{"formula": "Ti2MoSi6", "sg": "C222, #21", "xc": "DFT-r2SCAN", "remark": "metallic, and in good metals electrons carry most of the heat", "Wiedemann–Franz electronic thermal conductivity at 300 K [W/(m K)]": 43, "bulk-to-shear modulus ratio": 1.17, "v_l [km s⁻¹]": 8.71, "sound velocity v_T (shear mode) [km s⁻¹]": 5.51, "average speed of sound [km s⁻¹]": 6.06, "Debye temperature [K]": 754, "glass limit of κ_lat [W/(m K)]": 1.9}
{"formula": "Mg2ZrN2", "sg": "P-3m1, #164", "xc": "r2SCAN+rVV10", "remark": "metallic, and in good metals electrons carry most of the heat", "electronic thermal conductivity at 300 K from the Wiedemann–Franz law (r2SCAN) [W/(m K)]": 44, "bulk-to-shear modulus ratio": 1.92, "v_l [km s⁻¹]": 7.07, "sound velocity v_T (shear mode) [km s⁻¹]": 3.92, "average speed of sound [km s⁻¹]": 4.37, "Debye temperature [K]": 545, "glass limit of κ_lat [W/(m K)]": 1.5}
{"formula": "Ti4InAlC2", "sg": "P-6m2, #187", "xc": "DFT-r2SCAN", "remark": "metallic, and in good metals electrons carry most of the heat", "Wiedemann–Franz electronic thermal conductivity at 300 K [W/(m K)]": 62, "bulk-to-shear modulus ratio": 1.24, "v_l [km s⁻¹]": 7.58, "sound velocity v_T (shear mode) [km s⁻¹]": 4.72, "average speed of sound [km s⁻¹]": 5.20, "Debye temperature [K]": 636, "glass limit of κ_lat [W/(m K)]": 1.6}
{"formula": "VWPd4", "sg": "P4/mmm, #123", "xc": "DFT-r2SCAN", "remark": "metallic, and in good metals electrons carry most of the heat", "PBEsol Wiedemann-Franz electronic thermal conductivity κ_el at 300 K [W/(m K)]": 58, "bulk-to-shear modulus ratio": 2.35, "v_l [km s⁻¹]": 5.01, "sound velocity v_T (shear mode) [km s⁻¹]": 2.61, "average speed of sound [km s⁻¹]": 2.92, "Debye temperature [K]": 354, "glass limit of κ_lat [W/(m K)]": 0.94}
{"formula": "ZrTe3", "sg": "P21/m, #11", "xc": "r2SCAN+rVV10", "remark": "metallic, and in good metals electrons carry most of the heat", "electron thermal conductivity at 300 K via the Wiedemann–Franz relation (PBEsol including spin–orbit interaction) [W/(m K)]": 18, "bulk-to-shear modulus ratio": 1.76, "v_l [km s⁻¹]": 2.94, "sound velocity v_T (shear mode) [km s⁻¹]": 1.67, "average speed of sound [km s⁻¹]": 1.86, "Debye temperature [K]": 179, "glass limit of κ_lat [W/(m K)]": 0.37}
{"formula": "MgZrZnSn", "sg": "Pmmm, #47", "xc": "DFT-r2SCAN", "remark": "metallic, and in good metals electrons carry most of the heat", "Wiedemann–Franz electronic thermal conductivity at 300 K [W/(m K)]": 65, "bulk-to-shear modulus ratio": 1.49, "v_l [km s⁻¹]": 5.06, "sound velocity v_T (shear mode) [km s⁻¹]": 3.01, "average speed of sound [km s⁻¹]": 3.34, "Debye temperature [K]": 369, "glass limit of κ_lat [W/(m K)]": 0.85}
{"formula": "Ti4InC2S", "sg": "P-6m2", "xc": "DFT-r2SCAN", "remark": "metallic, and in good metals electrons carry most of the heat", "Wiedemann–Franz electronic thermal conductivity at 300 K [W/(m K)]": 42, "bulk-to-shear modulus ratio": 1.30, "v_l [km s⁻¹]": 7.61, "sound velocity v_T (shear mode) [km s⁻¹]": 4.69, "average speed of sound [km s⁻¹]": 5.18, "Debye temperature [K]": 644, "glass limit of κ_lat [W/(m K)]": 1.6}
{"formula": "Nb2RuB2", "sg": "P4/mnc, #128", "xc": "DFT-r2SCAN", "remark": "metallic, and in good metals electrons carry most of the heat", "Wiedemann–Franz electronic thermal conductivity at 300 K [W/(m K)]": 11, "bulk-to-shear modulus ratio": 1.76, "v_l [km s⁻¹]": 7.59, "sound velocity v_T (shear mode) [km s⁻¹]": 4.31, "average speed of sound [km s⁻¹]": 4.79, "Debye temperature [K]": 626, "glass limit of κ_lat [W/(m K)]": 1.7}
{"formula": "HfPdIn2", "sg": "P4/mmm, #123", "xc": "DFT-r2SCAN", "remark": "metallic, and in good metals electrons carry most of the heat", "Wiedemann–Franz electronic thermal conductivity at 300 K [W/(m K)]": 56, "bulk-to-shear modulus ratio": 2.36, "v_l [km s⁻¹]": 4.11, "sound velocity v_T (shear mode) [km s⁻¹]": 2.14, "average speed of sound [km s⁻¹]": 2.39, "Debye temperature [K]": 265, "glass limit of κ_lat [W/(m K)]": 0.65}
{"formula": "ZrGa2Ge", "sg": "I4/mmm, #139", "xc": "DFT-r2SCAN", "remark": "metallic, and in good metals electrons carry most of the heat", "Wiedemann–Franz electronic thermal conductivity at 300 K [W/(m K)]": 23, "bulk-to-shear modulus ratio": 2.71, "v_l [km s⁻¹]": 4.60, "sound velocity v_T (shear mode) [km s⁻¹]": 2.29, "average speed of sound [km s⁻¹]": 2.57, "Debye temperature [K]": 295, "glass limit of κ_lat [W/(m K)]": 0.76}
{"formula": "Zr3VIn2C2", "sg": "P3m1, #156", "xc": "DFT-r2SCAN", "remark": "metallic, and in good metals electrons carry most of the heat", "Wiedemann–Franz electronic thermal conductivity at 300 K [W/(m K)]": 25, "bulk-to-shear modulus ratio": 1.39, "v_l [km s⁻¹]": 5.87, "sound velocity v_T (shear mode) [km s⁻¹]": 3.55, "average speed of sound [km s⁻¹]": 3.93, "Debye temperature [K]": 452, "glass limit of κ_lat [W/(m K)]": 1.1}
{"formula": "CoGaAl", "sg": "Pnma, #62", "xc": "DFT-r2SCAN", "remark": "metallic, and in good metals electrons carry most of the heat", "Wiedemann–Franz electronic thermal conductivity at 300 K [W/(m K)]": 41, "bulk-to-shear modulus ratio": 1.68, "v_l [km s⁻¹]": 5.94, "sound velocity v_T (shear mode) [km s⁻¹]": 3.42, "average speed of sound [km s⁻¹]": 3.80, "Debye temperature [K]": 462, "glass limit of κ_lat [W/(m K)]": 1.2}